Q: What does ωB97M-V//r2SCAN+rVV10 give for the etch step (*O)3Si(OH) + HCl(g) + H2O(g) → (*O)3SiCl + H2O(g) + H2O(g) (HCl replacing OH, with H2O as the proton's relay) on OH-covered SiO2 (101) surface (α-cristobalite model) with 4.9 (Si-O)3Si-OH groups per nm² (lateral cell area of 1.63 nm²) (remark: r2SCAN+rVV10 missed its lab check on barriers; a higher saddle may lie on the way; the saddle covers only a later part of the step)?
A: The activation barrier (from the adsorbed state) is 1.16 eV, the transition-state energy (relative to the separated reactants) is 0.08 eV and the overall barrier (largest rise from any state to a later one, desorption included) is 1.27 eV.

Q: What does DD-RSH-CAM give for the point defect Mo(Ti) in rhombohedral ordered PbZr0.5Ti0.5O3 (space group R3m) (remark: a charge may not be stable; less sure for a partly filled d or f shell; the carriers may be the host's own)?
A: The transition level above valence band (-1/-2) is 2.91 eV and the transition level below conduction band (-1/-2) is 1.48 eV.

Q: What does GGA-PBEsol give for the band of the skeletal bend at CH bonded to two C (mixed with the bend of CH bonded to two C and Cu; C-C stretch of CH bonded to two C; the 2nd highest in wavenumber of 5 such; one mode per cell) at the reacting site after the step aniline → NHPh* + H* (aniline dissociates at a bond to H) on bare Cu(111) (0.9 nm² cell) (remark: such values missed their lab check in r2SCAN+rVV10; the product may have lower forms)?
A: The harmonic wavenumber is 806 cm-1.

Task: estimate the r2SCAN on r2SCAN+rVV10 geometries result for intact adsorbed Ta(NMe2)5 on pristine Mo(110) (coverage 0.89 × 10¹⁴ cm⁻²) (remark: partly dissociated, with a bond stretched by over 18%; at best metastable, as a reacted form is lower).
Answer: work function with the adsorbate 3.02 eV

Q: What does B3LYP-D4/C-PCM give for the second transition state in the aqueous cleavage of the Si-N bond of Si(NH2)(OH)2-NHSiH3 (a cluster model of silicon nitride) by F⁻ (3 further explicit waters, etchant at 1 mol/L, associative path; at this point: H transfer)?
A: The Si-N distance (bond to the leaving group) is 1.916 Å and the magnitude of the imaginary frequency is 932 cm-1.

Q: What does RPBE+D4 give for Sn at the coincidence interface of Cu(111) with two sheets of graphene (1 solute per 0.66 nm², 12:13 surface-cell coincidence, twist 16.1°, graphene strain -1.5% and -1.5%) (remark: not checked against measurements; an idealized interface, with no sites tried inside the graphene)?
A: The segregation energy from a substitutional site in bulk Cu (negative if bound) (most stable site) is -1.24 eV.

Q: What does HSE06 hybrid DFT give for rock-salt YTe (space group Fm-3m) (r2SCAN structure) (remark: without dispersion, so weakly bound layers or chains may lie too far apart; the lattice has imaginary phonons at 295 K in one or more functionals)?
A: The product ρλ of resistivity and mean free path (constant mean free path) is 12.1 ×10⁻¹⁶ Ω m².

Task: estimate the RPBE on r2SCAN geometries result for the point defect Pt(i) in hexagonal Si3Ti5 (space group P6_3/mcm) (remark: not checked against measurements; a lower electronic state may exist).
Answer: solution energy (against bulk Pt) 0.23 eV